Computed values

When the P_Ni substitutional defect at the (011) twin boundary of MnP-type NiSi (number of solute atoms per unit GB area = 1.51 nm⁻²) is calculated with r2SCAN meta-GGA (remark: not checked against measurements), the energy of segregation from the same kind of site in bulk NiSi to the most stable site (negative if bound) is -0.43 eV.